PET-OMAD-S (machine-learned potential) run on In3AsP2 [#36] finished: transverse sound velocity vt of the polycrystalline aggregate = 2.350 km/s, Debye characteristic temperature from elastic data = 262.7 K
PBE run on zincblende GaSb finished: transverse sound velocity vt of the polycrystalline aggregate = 2.333 km/s, Debye characteristic temperature from elastic data = 247.7 K [measured: transverse speed of sound = 2.52 km/s, Debye temperature = 266 K (referred to 0 K)]
MACE-MPA-0 (machine-learned potential) run on Cd6TeSSe4 [#8] finished: transverse sound velocity vt of the polycrystalline aggregate = 1.615 km/s, Debye characteristic temperature from elastic data = 172.8 K
SevenNet-l3i5 (machine-learned potential) run on Ti4Ni4Si3Ge [Pm] finished: transverse sound velocity vt of the polycrystalline aggregate = 3.266 km/s, Debye characteristic temperature from elastic data = 458.7 K